First-principles data

Formula; Space group; Case; Theory; Remark; Energy relative to the P3m1 structure [meV/atom]
ZnSnS3; R3c; -; PBE+D3(BJ); -; 6.16
4H-SiC; P63mc; started as P63mc; GFN1-xTB (tight binding); -; 3.31
CuAu-type In0.5Ga0.5As; -; -; MACE-MPA-0 (machine-learned potential); -; -3.85
rock-salt ZnS; Fm-3m; -; PET-OMat-S (machine-learned potential); -; 322.2
cubic ordered Si0.5Sn0.5; Fm-3m; -; MS2; doubtful: it includes the strain energy of another functional's geometry; 250.5
chalcopyrite zinc tin arsenide; -; -; PBE+D3(BJ); -; -48.08
Y3ScO6; Cmc21; -; DFT (r2SCAN); -; -36.17
zinc-blende SiGe; F-43m; -; DFT-PBEsol; doubtful: it includes the strain energy of another functional's geometry; 3.68